{"formula": "Ca2InRhO6", "sg": "P21/c", "xc": "r2SCAN", "magnetic moment per atom [μB per atom]": 0.00}
{"formula": "U2RuPt3Si4", "sg": "P-4m2", "xc": "r2SCAN", "magnetic moment per atom [μB per atom]": 0.00}
{"formula": "La2MgFe2", "sg": "Cmmm", "xc": "r2SCAN", "magnetic moment per atom [μB per atom]": 0.82}
{"formula": "YCoP", "sg": "P63/mmc", "xc": "r2SCAN", "magnetic moment per atom [μB per atom]": 0.17}